Compound, Symmetry, Case, Theory, Result
V2NiRh, Cmcm, -, HSE, DOS within ~0.2 eV of EF 0.499 states/eV per atom
In3BN2P2, P3m1, -, GGA-PBEsol, DOS within ~0.2 eV of EF 0.110 states/eV per atom
Ti6Ge2Si, P-62m, -, r²SCAN-L, DOS within ~0.2 eV of EF 0.567 states/eV per atom
B11 TiAu, P4/nmm, -1.6% uniaxial strain along [001], DFT-LDA, DOS within ~0.2 eV of EF 0.509 states/eV per atom; mean Fermi velocity ⟨vF⟩ 4.009 10⁵ m/s; energy difference ΔE with respect to the unstrained lattice 2.005 meV per atom; uniaxial normal stress (compression negative) -2.295 GPa